Relaxed structures from a DFT study of a free-standing (110) film of 4 cation layers cut from rutile (P42/mnm) GeO2; 2×1 cell, with 2 HCl taken up on each face per 36 Å² cell

They can include metastable forms, forms that only their symmetry keeps from distorting, and reference structures, such as a clean host or a free molecule. Many lattices were held, and may come from another functional. Learned potentials proposed many of the starting structures, and made any amorphous part.

A film (4 Cl, 16 Ge, 4 H and 32 O atoms), relaxed in r2SCAN+rVV10:
56
Lattice="5.7493 0 0 0 6.2284 0 0 0 28" pbc="T T F"
Cl 2.884 0.064 6.99
H 0.834 0.268 7.026
H 4.938 0.273 7.024
O 0.009 6.171 7.449
Cl 0.009 3.103 7.549
O 2.884 3.119 8.2
Ge 2.882 0.006 9.324
Ge 0.007 0 9.424
O 1.433 1.205 9.378
O 4.332 1.205 9.378
Ge 1.52 3.119 9.353
Ge 4.247 3.119 9.354
O 1.437 5.034 9.365
O 4.328 5.034 9.365
O 0.008 3.125 10.476
O 2.882 3.121 10.651
O 2.881 0 11.266
O 0.007 6.226 11.291
Ge 1.447 0.002 12.481
Ge 4.314 0.002 12.481
O 1.431 1.906 12.485
O 4.33 1.906 12.485
Ge 0.006 3.117 12.486
Ge 2.88 3.116 12.508
O 1.433 4.326 12.491
O 4.329 4.326 12.491
O 0.006 0.002 13.693
O 2.88 0.006 13.689
O 0.005 3.115 14.404
O 2.879 3.112 14.402
Ge 2.879 0.004 15.584
O 1.439 1.209 15.599
O 4.319 1.209 15.599
Ge 1.439 3.115 15.623
Ge 4.319 3.115 15.623
O 1.447 5.02 15.596
O 4.312 5.02 15.596
Ge 0.005 6.226 15.576
O 0.004 3.131 16.835
O 2.879 3.1 16.831
O 2.879 0.017 17.488
O 0.004 6.208 17.487
O 1.41 1.887 18.691
O 4.347 1.887 18.691
O 1.472 4.34 18.692
O 4.285 4.34 18.692
Ge 1.441 6.228 18.672
Ge 4.316 6.228 18.672
Ge 0.004 3.134 18.773
Ge 2.878 3.093 18.771
O 0.004 0.007 19.943
O 2.879 6.22 19.943
H 2.879 0.817 20.507
H 0.004 5.41 20.508
Cl 2.879 2.762 21.009
Cl 0.004 3.464 21.01

A film (4 Cl, 16 Ge, 4 H and 32 O atoms), relaxed in r2SCAN+rVV10:
56
Lattice="5.7493 0 0 0 6.2284 0 0 0 28" pbc="T T F"
Cl 2.883 0.249 7.001
Cl 0.008 0.25 7
H 0.007 2.288 7.491
H 2.882 2.287 7.491
O 0.007 3.117 8.041
O 2.881 3.117 8.041
Ge 0.006 0.032 9.223
Ge 2.881 0.032 9.225
O 1.444 5.029 9.228
O 4.318 5.029 9.228
Ge 1.443 3.147 9.317
Ge 4.319 3.147 9.317
O 1.444 1.26 9.37
O 4.318 1.26 9.37
O 0.006 3.187 10.5
O 2.881 3.187 10.498
O 0.006 6.204 11.157
O 2.881 6.205 11.162
Ge 1.441 0.003 12.369
Ge 4.32 0.003 12.369
O 1.445 1.912 12.368
O 4.317 1.912 12.368
Ge 0.006 3.123 12.411
Ge 2.881 3.123 12.403
O 1.445 4.328 12.416
O 4.317 4.328 12.416
O 0.006 0.017 13.588
O 2.881 0.017 13.59
O 0.007 3.103 14.296
O 2.882 3.103 14.3
Ge 0.007 0 15.507
O 1.434 1.208 15.509
O 4.33 1.208 15.509
Ge 1.449 3.112 15.508
Ge 4.315 3.112 15.508
O 1.433 5.017 15.497
O 4.331 5.017 15.497
Ge 2.882 6.228 15.483
O 0.008 3.114 16.698
O 2.882 3.115 16.724
O 2.883 6.223 17.341
O 0.009 0 17.515
O 1.437 1.913 18.621
O 4.329 1.913 18.621
Ge 0.008 3.109 18.565
O 1.434 4.312 18.616
O 4.333 4.312 18.616
Ge 1.521 6.227 18.639
Ge 4.248 6.227 18.639
Ge 2.883 3.114 18.665
O 2.884 0 19.792
Cl 0.01 6.209 20.443
O 0.01 3.043 20.539
Cl 2.884 3.165 21
H 0.834 3.365 20.965
H 4.938 3.369 20.967

A film (4 Cl, 16 Ge, 4 H and 32 O atoms), relaxed in r2SCAN+rVV10:
56
Lattice="5.7493 0 0 0 6.2284 0 0 0 28.1" pbc="T T F"
H 0.829 5.985 7.031
H 4.932 5.982 7.029
Cl 2.879 6.18 7
O 0.005 0.075 7.458
Cl 0.004 3.138 7.55
O 2.879 3.119 8.2
Ge 2.879 0.003 9.34
Ge 0.004 0.009 9.432
O 1.433 1.204 9.374
O 4.324 1.204 9.374
Ge 1.515 3.118 9.353
Ge 4.243 3.118 9.352
O 1.429 5.033 9.385
O 4.328 5.033 9.384
O 0.004 3.113 10.477
O 2.879 3.117 10.648
O 0.004 0.01 11.3
O 2.878 0.007 11.28
Ge 1.441 0.005 12.496
Ge 4.314 0.005 12.496
O 1.431 1.91 12.491
O 4.325 1.91 12.491
Ge 0.003 3.119 12.48
Ge 2.878 3.12 12.498
O 1.43 4.33 12.485
O 4.326 4.33 12.486
O 0.004 0.004 13.709
O 2.878 0.003 13.706
O 0.004 3.124 14.391
O 2.878 3.125 14.394
Ge 0.004 0.008 15.621
Ge 2.878 0.007 15.602
O 1.431 1.218 15.609
O 4.325 1.218 15.609
Ge 1.442 3.121 15.604
Ge 4.314 3.121 15.604
O 1.431 5.026 15.616
O 4.326 5.026 15.615
O 0.004 3.119 16.8
O 2.879 3.121 16.82
O 2.879 0.015 17.453
O 0.004 0.019 17.624
Ge 1.515 0.013 18.748
Ge 4.243 0.013 18.748
O 1.433 1.927 18.727
O 4.325 1.927 18.728
Ge 0.004 3.122 18.668
O 1.429 4.327 18.714
O 4.328 4.327 18.715
Ge 2.879 3.129 18.761
O 2.879 0.013 19.9
O 0.005 3.063 20.643
Cl 0.004 6.225 20.55
Cl 2.88 3.185 21.1
H 0.829 3.388 21.067
H 4.932 3.39 21.068

A film (4 Cl, 16 Ge, 4 H and 32 O atoms), relaxed in r2SCAN+rVV10:
56
Lattice="5.7493 0 0 0 6.2284 0 0 0 27.9" pbc="T T F"
Cl 2.873 0.347 6.983
Cl 5.748 5.873 6.983
H 2.873 2.296 7.493
H 5.748 3.926 7.493
O 2.873 3.12 8.06
O 5.748 3.103 8.06
Ge 2.873 0.017 9.218
Ge 5.748 6.206 9.218
O 1.405 1.223 9.302
O 4.341 1.223 9.302
Ge 1.436 3.111 9.332
Ge 4.311 3.111 9.332
O 1.467 4.999 9.304
O 4.28 4.999 9.304
O 2.873 3.093 10.516
O 5.748 3.129 10.516
O 2.873 0.015 11.156
O 5.748 6.212 11.156
Ge 1.436 0 12.361
Ge 4.311 0 12.361
O 1.432 1.905 12.404
O 4.315 1.905 12.404
Ge 2.874 3.111 12.431
Ge 5.748 3.117 12.431
O 1.44 4.322 12.401
O 4.307 4.322 12.401
O 2.874 0.002 13.58
O 5.748 6.224 13.58
O 2.874 3.114 14.32
O 5.748 3.12 14.32
Ge 2.874 0.006 15.469
O 1.432 1.211 15.495
O 4.315 1.211 15.495
Ge 1.436 3.116 15.539
Ge 4.311 3.116 15.539
O 1.44 5.022 15.498
O 4.307 5.022 15.498
Ge 5.748 6.227 15.469
O 2.874 3.101 16.743
O 5.748 3.133 16.743
O 2.874 0.025 17.383
O 5.748 6.216 17.383
Ge 1.436 0.006 18.567
Ge 4.311 0.006 18.567
O 1.405 1.894 18.598
O 4.342 1.894 18.598
O 1.467 4.346 18.595
O 4.28 4.346 18.595
Ge 2.874 3.099 18.681
Ge 5.748 3.141 18.682
O 5.748 0.015 19.839
O 2.874 6.226 19.839
H 2.874 0.821 20.407
H 5.748 5.42 20.407
Cl 2.874 2.767 20.917
Cl 5.748 3.478 20.917
